r²SCAN+rVV10 with spin–orbit coupling gives Au on Mo's site in free-standing monolayer 2H-MoSe2 (remark: its spin or shape changed in this method; such values missed their lab check) a transition level above valence band (+2/+1) of -0.74 eV, a transition level below conduction band (+2/+1) of 2.20 eV, a transition level relative to the vacuum level (+2/+1) of -6.22 eV, a transition level above valence band (+1/0) of 0.23 eV, a transition level below conduction band (+1/0) of 1.24 eV and a transition level relative to the vacuum level (+1/0) of -5.25 eV.

r²SCAN+rVV10 gives the reaction SiPh(OMe)3 → SiPh(OMe)2* + OMe* (SiPh(OMe)3 = trimethoxy(phenyl)silane) on bare Mo(110) (1.12 nm² cell) (remark: crowded by its periodic images) a Bader charge of the reacting Si atom at the transition state of 2.15 e and a Bader charge of the reacting O atom at the transition state of -1.24 e.

r²SCAN + T-matrix and Boltzmann transport gives Ti on In's site in zinc-blende InAs (F-43m) (charge +1, no free-carrier scattering, 1e20 defects/cm³) (remark: this method missed its lab check on dopants that give free carriers; the defect's scattering is probably a little low; the host's gap nearly or wholly closes in this functional) a mean phonon-defect scattering rate (0.5 THz) of 0.11 ns⁻¹, a mean phonon-defect scattering rate (1 THz) of 3.6 ns⁻¹, a mean phonon-defect scattering rate (1.5 THz) of 26 ns⁻¹ and a mean phonon-defect scattering rate (2 THz) of 67 ns⁻¹.

LAK with a full core hole on r²SCAN geometries gives an O atom (neighbours Ga at 1.85 Å (which has 4 O), Ga at 1.88 Å (3 O), Zn at 2.01 Å (5 O); 2.78 Å from the defect) at an O vacancy (charge 0; the missing O was bonded to 1 In, 1 Ga and 1 Zn; nearest metals Ga at 1.4 Å, In at 1.8 Å, Zn at 2.5 Å, In at 3.5 Å and In at 3.5 Å) in amorphous In-Ga-Zn oxide (In:Ga:Zn = 1:1:4) (remark: such values missed their lab check; a learned potential made the glass) a shift of the onset of the O K-edge absorption (relative to the same atom without the defect) of -0.25 eV and a shift of the centroid of the O K-edge absorption (relative to the same atom without the defect) of -0.15 eV.

scalar-relativistic r²SCAN predicts that an isolated pair of neutral Cd and W atoms (lowest electronic state found) has a highest occupied orbital energy (2.6 Å apart) of -4.27 eV.

HSE gives wurtzite AlN with 8.33% Ca and 8.33% Si on the cation sublattice (cell and ions relaxed to zero stress, one Al₄₀Ca₄Si₄N₄₈ SQS cell, single ferroelectric domain) (remark: not checked against measurements) an elastic constant C11 of 356 GPa, an elastic constant C12 of 132 GPa, an elastic constant C13 of 112 GPa, an elastic constant C33 of 331 GPa and an elastic constant C44 of 105 GPa.

ωB97X-D3(BJ) gives the transition state of the gas-phase ligand exchange RhCl3 + Al(C2H5)3 → Rh(C2H5)Cl2 + Al(C2H5)2Cl (singlet path, step 2 of 2) a Rh-Cl distance (bond that the reaction breaks) of 2.94 Å, a Rh-Cl Mayer bond order (bond that the reaction breaks) of 0.18, a Al-C distance (bond that the reaction breaks) of 3.35 Å, a Al-C Mayer bond order (bond that the reaction breaks) of 0.00, a Rh-C distance (bond that the reaction forms) of 1.98 Å and a Rh-C Mayer bond order (bond that the reaction forms) of 1.05.

HSE06+D3(BJ)//r²SCAN+rVV10 predicts that an adsorbed Ru cluster of 2 atoms on alpha-cristobalite SiO₂ (101) having 4.9 NH₂ sites per nm² (most favorable adsorption geometry found, cluster unreacted with the surface) (remark: the same calculation in r2SCAN+rVV10 missed its lab check; the surface is metastable, as it has a lower form) has a binding energy per atom against free atoms (positive if bound) of 2.20 eV.

HSE06 on r²SCAN geometries predicts that a Zn atom (neighbours O at 1.94, 2.00 and 2.00 Å; nearest metal Zn at 2.84 Å; 1.94 Å from the defect) with the most spin in its sphere at an O vacancy (charge +1; the missing O was bonded to 1 In and 3 Zn; nearest metals Zn at 1.9 Å, Zn at 2.0 Å, Zn at 2.1 Å, In at 2.2 Å and Zn at 3.1 Å) in a-In-Zn-O (cation ratio In:Zn = 1:3) (remark: a learned potential made the glass; it may ionize in a larger cell; this form is never the stable one in HSE06) has a net s spin on the atom (in its PAW sphere) of 0.062 electrons, a net p spin on the atom (in its PAW sphere) of 0.055 electrons and a net d spin on the atom (in its PAW sphere) of -0.002 electrons.

ωB97M-V//ωB97X-D3(BJ) gives gaseous POCl2 (name: dichlorooxophosphorus) a Cl 3p share of the extra electron's orbital in the relaxed anion of 34 %, a O 2p share of the extra electron's orbital in the relaxed anion of 28 %, a P 3s share of the extra electron's orbital in the relaxed anion of 18 %, a P 3p share of the extra electron's orbital in the relaxed anion of 16 % and a root-mean-square radius of the extra electron's orbital in the relaxed anion of 1.9 Å.

HSE06 on r²SCAN geometries predicts that an O atom (bonded to 3 In; 2.93 Å from the defect) at an O vacancy holding one H (charge +1; as H on metal; the missing O was bonded to 4 In; nearest metals In at 2.2 Å, In at 2.2 Å, In at 2.4 Å, In at 2.6 Å and In at 3.6 Å) in am-In₂O₃ (remark: such values missed their lab check; a learned potential made the glass; includes a lasting rearrangement of the glass) has a quadrupole coupling C_Q of ¹⁷O of 4.39 MHz.

scalar-relativistic LDA gives a homonuclear pair of neutral rhenium atoms in isolation (lowest state found, referenced to the free atoms) (remark: not checked against measurements) an interaction energy (1 Å apart) of 272.1 eV.